DFT results

Within HSE06, the (F$_{O}$–F$_{O}$) defect complex in alpha-quartz silicon dioxide (most stable geometry for each charge state) (remark: the pair may not be bound; not checked against measurements) is found to have a gradient of formation energy against tensile biaxial strain, (001) plane, charge -2, p-type limit (E$_{F}$ at VBM) of 50 meV/%, a strain derivative of the defect formation energy for uniaxial stress along [100] (tensile strain positive), charge state -2, E$_{F}$ at the VBM, minimum over defect orientations of -29 meV/% and a maximum strain derivative of the defect formation energy over orientations, uniaxial tension along [100], charge state -2, Fermi level at the VBM of 88 meV/%.

Mn$_{Ga}$ in IGZO (InGaZnO$_{4}$) (P2/m) (cation-ordered phase, lowest-total-energy configuration at each defect charge) was studied in DD-r²SCAN (remark: the supercell may bias an open shell's anisotropy; not checked against measurements), where its gradient of formation energy against tensile biaxial strain, (001) plane, charge -1, p-type limit (E$_{F}$ at VBM) equals -125 meV/% and its slope of defect formation energy vs. tensile strain, uniaxial stress along [100], charge -1, Fermi level at the valence band edge equals -14 meV/%.

Within HSEsol, the (V$_{O}$–Mg$_{In}$) defect complex in bixbyite indium sesquioxide (most stable geometry for each charge state) (remark: the supercell may bias an open shell's anisotropy; not checked against measurements) is found to have a biaxial strain coefficient of the defect formation energy ((001) plane, tensile positive), lowest value over all orientations, charge state +2, Fermi energy at the valence-band edge of -17 meV/%, a largest (most positive) strain derivative of the formation energy among defect orientations, (001) biaxial tension, charge state +2, Fermi level at the valence band maximum of 77 meV/%, a strain derivative of the defect formation energy for uniaxial stress along [110] (tensile strain positive), charge state +2, E$_{F}$ at the VBM, minimum over defect orientations of -28 meV/% and a maximum strain derivative of the defect formation energy over orientations, uniaxial tension along [110], charge state +2, Fermi level at the VBM of 58 meV/%.

Within DD-r²SCAN, V$_{La}$ in rhombohedral lanthanum aluminum oxide (R$\bar{3}$c) (most stable geometry for each charge state) (remark: rough, as the host's stress is far from linear; the supercell may bias an open shell's anisotropy; not checked against measurements) is found to have a gradient of formation energy against tensile biaxial strain, (001) plane, charge -1, p-type limit (E$_{F}$ at VBM) of -1 meV/%, a strain derivative of the defect formation energy for uniaxial stress along [100] (tensile strain positive), charge state -1, E$_{F}$ at the VBM, minimum over defect orientations of -22 meV/% and a maximum strain derivative of the defect formation energy over orientations, uniaxial tension along [100], charge state -1, Fermi level at the VBM of 43 meV/%.